Compound, Symmetry, Functional, Unscreened free-carrier plasma energy ħω_p [eV], Unscreened plasma energy (minimum over polarisation directions) [eV], Lowest-energy plasmon [eV], Negative of the ratio of the real to the imaginary part of the permittivity at 633 nm, Total solar absorptance of an opaque surface [%], Visible light transmittance of a 10 nm film [%]
Ba3Cu6Ga5, Immm, r²SCAN, 3.54, 2.64, 11.09, 0.47, 37, 34